## YRu2AsP (I4mm)
DFT-PBEsol results
mass per unit volume: 8.149 g/cm^3
avg. NN distance r_NN: 2.492 Å
a-axis lattice constant: 4.065 Å
c-axis lattice parameter: 9.790 Å
average of the 22 shortest interatomic distances from the Y site: 3.367 Å

## CaLi4Sb2 (R-3m)
SevenNet-0 (machine-learned potential) results
bulk modulus B: 33 GPa

## Fe2Au5Si (Pbam)
DFT-PBEsol results
remark: not the ground state
computed bandgap: 0.00 eV

## La2CrIr3P4 (P-4m2)
DFT-PBEsol results
enthalpy of formation: -1.04 eV/atom

## CdHf2Mo (P4/mmm)
PET-MAD-S 1.6 (machine-learned potential) results
enthalpy of formation: -0.12 eV/atom

## ordered Ti0.5Zr0.5S1.75Se0.25 (P3m1)
DFT (LDA) results
remark: doubtful: it includes the strain energy of another functional's geometry
enthalpy of formation: -1.49 eV/atom

## Ca2OsBiO6 (R-3), under biaxial strain of -3% in the (0001) plane
DFT-PBEsol results
largest atomic spin magnetic moment: 1.936 Bohr magnetons
strain-induced change in total energy: 19.46 meV/atom
mean in-plane stress (negative in compression): -8.475 GPa

## RuIr2Ge (Fm-3m)
GW (G0W0@PBEsol) results
computed bandgap: 0.00 eV

## Fe5Ir (P4/mmm)
PBEsol+SOC results
density of states within about 0.2 eV of the Fermi energy: 1.054 states/eV per atom
largest atomic spin magnetic moment: 2.259 Bohr magnetons
largest orbital moment magnitude on any atom: 0.056 Bohr magnetons

## Zn3InAlSe6 (R3), +3% biaxial strain in the (0001) plane, other dimensions held
DFT-HSE06 results
avg. NN distance r_NN: 2.454 Å
min. Zn–1NN distance: 2.423 Å
maximum distance from Zn to its first-shell neighbors: 2.605 Å

## CaCdMn8As4 (P2/m)
MACE-MPA-0 (machine-learned potential) results
remark: doubtful: it relaxed to a cell whose proportions differ from the given one's by over 8%
cell volume per atom: 16.0 Å3/atom

## α-germanium selenide, [010] axis strained uniaxially by -0.75%
r2SCAN+rVV10 results
CBM effective mass: 0.25 m_0

## Hg4Zn2Se5Te (P3m1)
Stillinger-Weber (force field) results
remark: without LO-TO splitting
highest phonon wavenumber at q = 0 (without LO–TO splitting): 313 cm-1

## xenon (Xe) (Fm-3m)
LDA (VWN)+SOC results
computed bandgap: 5.39 eV
measured: Xe (solid): band gap = 9.3 eV (solid, at zero pressure)

## Cd3ZnS2Te2 (Pm)
MACE-MPA-0 (machine-learned potential) results
bulk modulus B: 43 GPa

## AgGaS2 (I-42d), on the lattice of AgGaSe2
DFT (LDA) results
CBM effective mass: 0.08 m_0